Computed values

gas-phase reaction Ga(NHMe)3 → Ga(NHMe)2 + NHMe by r2SCAN-D4//PBE0-D3(BJ) (remark: not checked against measurements) => bond dissociation enthalpy at 298 K 308.9 kJ/mol
gas-phase reaction GeCpCl3 → GeCpCl2 + Cl by PBE0-D3(BJ) => bond dissociation enthalpy at 298 K 375.4 kJ/mol, reaction entropy at 298 K and 1 bar 149 J/(mol K)
gas-phase reaction ZrF(OH)3 → ZrF(OH)2 + OH by CCSD(T)//PBE0-D3(BJ) (remark: not checked against measurements) => bond dissociation enthalpy at 298 K 525.8 kJ/mol
gas-phase reaction Sn(SH)4 → Sn(SH)3 + SH by ωB97M(2)//PBE0-D3(BJ) (remark: not checked against measurements) => bond dissociation enthalpy at 298 K 289.0 kJ/mol
gas-phase reaction Ga(OtBu)3 → Ga(OtBu)2 + OtBu by ωB97M-V//PBE0-D3(BJ) (remark: not checked against measurements) => bond dissociation enthalpy at 298 K 381.8 kJ/mol, Gibbs energy of reaction at 298 K and 1 bar 319 kJ/mol, Gibbs energy of reaction at 500 K and 1 bar 274 kJ/mol, Gibbs energy of reaction at 700 K and 1 bar 229 kJ/mol
the gas-phase reaction GaCl2I → GaCl2 + I by PBE0-D3(BJ) (remark: not checked against measurements) => bond dissociation enthalpy at 298 K 276.8 kJ/mol, reaction entropy at 298 K and 1 bar 131 J/(mol K)
gas-phase reaction GeCl4(NH3) → GeCl4 + NH3 by CCSD(T)//PBE0-D3(BJ) (remark: not checked against measurements) => bond dissociation enthalpy at 298 K 9.4 kJ/mol
gas-phase reaction SnCl3(hmds) → SnCl3 + hmds, hmds: bis(trimethylsilyl)amido by r2SCAN-D4//PBE0-D3(BJ) (remark: not checked against measurements) => bond dissociation enthalpy at 298 K 294.5 kJ/mol